First-principles data

In2GaAs2Sb (P-3m1), +1.12% shear strain between [0001] and [1-100] | r2SCAN+SOC | DOS near EF (about ±0.2 eV): 0.427 states/eV per atom | strain energy: 0.310 meV per atom | shearing stress: 0.404 GPa
pyroxene-type BiGaO3 | DD-r2SCANH | calculated band gap: 3.82 eV
SbRh3 (Pm-3m, #221), +2.4% biaxial strain in the (001) plane | DFT (PBEsol) | DOS near EF (about ±0.2 eV): 0.633 states/eV per atom | mean carrier speed at the Fermi energy: 3.161 10⁵ m/s | strain energy: 16.95 meV per atom | mean in-plane stress σ∥ (positive = tensile): 7.463 GPa
NaAg4Br5 (I4/mmm, #139), -1.6% biaxial strain in the (001) plane | hybrid DFT (HSE06) (remark: without LO-TO splitting) | highest Γ-point phonon frequency: 173 cm^-1